Calculated properties

According to HISS, Cd₂Si₂P₃As (space group C2) has a calculated energy gap of 2.17 eV.